First-principles data

adsorbed O atom on the bare (100) surface of NiO, 0.73 adsorbates per nm² by r2SCAN+rVV10 (remark: no Hubbard U) → shortest bond from adsorbate O to surface Ni 1.68 Å
CH3NH_ad → CH3N_ad + H_ad on δ-Ni2Si (100) (Ni-terminated, axes b < a < c) by rev-vdW-DF2 (remark: this method missed its lab check) → activation barrier from the adsorbed reactant 1.44 eV
vacant O site near the interface of SiO2 on the (001) surface of Si0.5Ge0.5 strained to Si, 0.9 Å into the Si0.5Ge0.5 from interface 1, total charge 0, reaction: Si-Si + H2 → Si-H + H-Si by HISS (remark: one path at one site in one model; the reactants have a lower arrangement; not checked against measurements) → energy of the initial state relative to the neutral site alone and H2 in the gas 0.12 eV
amorphous In-Zn oxide (In:Zn = 1:3), O atom (neighbours Zn at 1.89 Å (which has 4 O), Zn at 1.90 Å (4 O), Zn at 1.93 Å (4 O)), defect-free, quenched sample 3 by r2SCAN ΔSCF (remark: not checked against measurements; a learned potential made the glass) → core-level O 1s binding-energy shift (relative to its element's mean in the defect-free film) -0.39 eV
Cl_O in a-InGaZnO4, O site originally coordinated by two Ga at 1.89 and 1.89 Å and one In at 2.20 Å by r²SCAN (remark: a learned potential made the glass; not checked against measurements; one site in one model) → transition level below conduction band (+1/-1) -0.92 eV
H2 adsorbed on Rh(111) precovered with 9.9 O per nm², 1.01 nm² cell by rev-vdW-DF2 (remark: the search may have missed a lower arrangement of the layer) → H-H bond length within the adsorbate 0.75 Å
gas-phase bond fission of HNSi yielding SiN + H, parent molecule: iminosilylene by r2SCAN-D4//ωB97X-D3(BJ) (remark: not checked against measurements) → bond dissociation energy at 0 K 5.21 eV
β′-AgZn in Pm-3m, no. 221, monocrystalline with (110) top facet, current flow along [001], zero surface specularity by r2SCAN + a Boltzmann size-effect model (remark: not checked against measurements; its bulk resistivity comes from a calculation that missed its lab check) → square-wire resistivity at 295 K (5 nm wide) 18.9 μΩ cm, square-wire resistivity at 295 K (10 nm wide) 12.2 μΩ cm, square-wire resistivity at 295 K (20 nm wide) 8.70 μΩ cm
a Ge dangling bond (backed by two Ge and one O) near the interface of HfO2 on Ge(001), 0.4 Å into the Ge from interface 2, the lower (001) face of Ge against HfO2, total charge 0, reaction: Ge• + H2 → Ge-H + H by LC-ωPBE (remark: one path at one site in one model; the released atom ends up bonded, not free; the start is hardly a minimum; not checked against measurements) → energy of the initial state relative to the neutral dangling bond alone and H2 in the gas 0.84 eV
SiHCl3/TiSi2(021) adsorption system (C49 phase, Si outermost layer, axes ordered a < c < b) by r2SCAN+rVV10//rev-vdW-DF2 (remark: the same calculation in rev-vdW-DF2 missed its lab check on binding energies) → harmonic free energy of adsorption at 10 Pa (200 °C) 0.85 eV, harmonic free energy of adsorption at 10 Pa (300 °C) 1.08 eV, harmonic free energy of adsorption at 10 Pa (400 °C) 1.31 eV
silanol-terminated SiO2 (α-cristobalite, (101) face) with 4.9 single ≡Si–OH sites per nm², intact adsorbed BuSH, adsorbate coverage of 0.61 per nm² by r2SCAN on r2SCAN+rVV10 geometries → shift of the vacuum level by the adsorbate (relative to the adsorbate-free surface) -0.29 eV
CaPt2Ge2 in P4/nmm, no. 129 by LAK (remark: not checked against measurements; the lattice has imaginary phonons at 295 K in one or more functionals) → Fermi surface area summed over both spins 21.9 Å⁻², mean Fermi velocity 6.77 ×10⁵ m/s, density of states at the Fermi level 0.387 states/(eV atom)
methylated silica glass (SiCOH) with equal numbers of methyl groups and Si atoms (simulation cell Si22C22O33H66), reaction Si-O + HCl → Si-Cl + H-O of one molecule with one Si-O bond, at one 1.64 Å bond picked for a low transition state, with the attacked Si bonded to O at 1.62, O at 1.64, O at 1.65 and C at 1.84 Å, and the leaving O to 2 Si at an angle of 127° to the bond by PBE0-D3(BJ) on r2SCAN+rVV10 geometries (remark: barely checked against measurements; the glass is a bond-switching model; probably about 0.2 eV too low, to judge by coupled cluster on molecules) → transition-state energy (relative to the free gas and the empty glass) 0.81 eV, activation barrier (from the molecule's lowest state beside the bond) 1.30 eV
the aqueous cleavage of the Si-O bond of Si(CH3)3-OSiH3 (a cluster model of a low-k organosilicate) by HO2⁻ (keeping its O-O bond), 3 further explicit waters, etchant at 1 mol/L, associative path by ωB97M-V/SMD//B3LYP-D4 (remark: this method missed its lab check) → gas-phase electronic part of the Gibbs energy barrier at 25 °C -65.5 kJ/mol, continuum solvation part of the Gibbs energy barrier at 25 °C 59.5 kJ/mol, zero-point part of the Gibbs energy barrier at 25 °C 11.1 kJ/mol, thermal enthalpy part of the Gibbs energy barrier at 25 °C -0.8 kJ/mol, entropic (-TΔS) part of the Gibbs energy barrier at 25 °C 54.9 kJ/mol
diamond cubic Si in Fd-3m, no. 227, N(i)–Sn(Si) pair, ground-state structure at each charge state q by r²SCAN → transition level above valence band (+1/0) 0.36 eV, pressure coefficient of the transition level's height above the valence band (+1/0) -6 meV/GPa, pressure coefficient of the transition level's depth below the conduction band (+1/0) -12 meV/GPa
[MoO2(C4H3O5)(OH)]2- in aqueous media, octahedral, singlet, ligand bound by 1 alcohol O and 2 carboxyl O; ligand, in any protonation state: L-malate by ωB97M-V/SMD//B3LYP-D4 with 12 explicit outer waters → total intrinsic atomic orbital charge on the outer waters -0.47 e
amorphous HfO2 bearing 6.7 OH per nm², with adsorbed N2, molecular adsorption, coverage 0.84 nm⁻² by RPBE-D3//r2SCAN+rVV10 (remark: not checked against measurements; one small patch, and a learned potential made the glass) → adsorption energy (negative if bound) -0.22 eV
aqueous cleavage of the Si-O bond of SiH2(OSiH3)-OSiH3 (a cluster model of hydrogen silsesquioxane) by acid hydrolysis with H3O⁺, 3 additional explicit water molecules, 1 M etchant, associative mechanism by DLPNO-CCSD(T)/CBS//B3LYP-D4 plus ωB97M-V/SMD solvation (remark: this method missed its lab check; probably too high, as the hydronium must stay beside the bond) → Gibbs energy barrier at 25 °C (largest rise from the reactants or any minimum reached first) 89.0 kJ/mol, log10 of the Eyring rate per bond in s⁻¹ (25 °C, 1 mol/L of etchant) -2.8
Zn in P63/mmc, no. 194, extrinsic stacking fault (ESF) on (0001) by PBEsol on r2SCAN geometries (remark: not checked against measurements) → fault energy 184 mJ/m²
AlN in the NaCl (B1) structure containing 41.7% indium on the metal sites, stress-free, Al28In20N48 SQS supercell, one configuration by r²SCAN (remark: the same calculation in r2SCAN+rVV10 missed its lab check) → energy relative to the wurtzite phase 583.1 meV per formula unit
polar orthorhombic (Pca21) HfO2 with Ba on 3.12% of the cation sites and compensating vacancies on 1.56% of the O sites, clamped to the polar phase's (001) plane at -3% biaxial strain, in its own lowest orientation, one quasi-random Hf31BaO63 cell by r²SCAN (remark: not checked against measurements) → shortest edge of the pseudocubic cell 4.882 Å, middle edge of the pseudocubic cell 5.111 Å, longest edge of the pseudocubic cell 5.322 Å
gas-phase dissociative ionization e⁻ + iPr-amd → CH3CHNC(CH3)NCH(CH3)2 + CH3⁺ + 2 e⁻, parent molecule: the neutral radical of the N,N'-diisopropylacetamidinato ligand by PBE0-D3(BJ)//ωB97X-D3(BJ) (remark: not checked against measurements) → thermochemical threshold energy at 0 K 11.17 eV
Lu3Ni6Si2 in Im-3m, no. 229, relaxed using the r2SCAN functional by PBEsol + Boltzmann transport with a constant mean free path (remark: the same calculation in r2SCAN missed its lab check) → ordinary weak-field Hall coefficient at 295 K (negative if electron-like) -6.96 ×10⁻¹⁰ m³/C
process InF2(OH)(g) + e⁻ → InF(OH)(g) + F⁺(g) + 2e⁻ by r2SCAN-D4//ωB97X-D3(BJ) (remark: not checked against measurements) → thermochemical threshold energy at 0 K 21.89 eV
Ge dangling bond backed by two Si and one Ge near the interface of SiO2 on relaxed Si0.25Ge0.75(001), 1.4 Å into the Si0.25Ge0.75 from interface 1, total charge +1, reaction: Ge-H + H on an anion → bare Ge + H2 by HSE06 + transition-state theory with a kT/h prefactor (remark: one path at one site in one model; this method missed its lab check) → log10 of the zero-point-corrected reverse rate per second (at 125 °C) 7.9, log10 of the zero-point-corrected reverse rate per second (at 400 °C) 10.2
dissociation of HfF2(OH)⁻ into HfF(OH) and F⁻ in the gas phase by ωB97M-V//ωB97X-D3(BJ) (remark: not checked against measurements) → dissociation energy at 0 K 4.16 eV
bixbyite In2O3 in Ia-3, no. 206, Fe(In) defect, charge +2, spin 3/2, on the In site with 6 O at a mean 2.18 Å, about S6 symmetry, nucleus: O with 4 In at 2.11 to 2.25 Å, 4.02 Å from the atom with the most spin, mean of 6 alike by HSE → principal ¹⁷O hyperfine value (smallest in size) 0.24 MHz, principal ¹⁷O hyperfine value (middle in size) -0.39 MHz, principal ¹⁷O hyperfine value (largest in size) -1.19 MHz, core-polarization part of the isotropic ¹⁷O hyperfine coupling -0.07 MHz
α-TeO2 in P41212, B on Te's site by HSE (remark: the host's gap may be too narrow) → transition level above valence band (+1/-1) 0.84 eV, transition level below conduction band (+1/-1) 3.37 eV
unsupported (010) thin film of β-phase (C2/m) Ga2O3 with a thickness of 10 cation layers, 3 O replaced with 3 NH per face per 69 Å² surface unit cell, indices based on a 12.2 × 3.0 × 5.8 Å unit cell by r2SCAN+rVV10 (remark: not checked against measurements; sensitive to the arrangement of H) → magnitude of the difference between its faces' vacuum levels 0.00 eV
gas-phase ion-pair formation e⁻ + Ir(MeCp)(C4H6) → Ir(MeCp)⁻ + 1,3-C4H6⁺ + e⁻, ligand: butadiene by r2SCAN-D4//ωB97X-D3(BJ) (remark: not checked against measurements) → thermochemical threshold energy at 0 K 12.17 eV
an extra K atom in amorphous Ru50Ta50, relaxed from the largest voids, mean over sites by r²SCAN (remark: a learned potential made the glass) → Bader charge of K (at rest) 0.48 e, Bader volume of K (at rest) 13.4 Å³, magnetic moment of K (at rest) 0.0 μB, distance from K to its nearest atom (at rest) 2.65 Å
Ta3O8 in Pmma by rev-vdW-DF2 (remark: not checked against measurements; open d shells are described poorly without a U) → energy of formation -2.8 eV/atom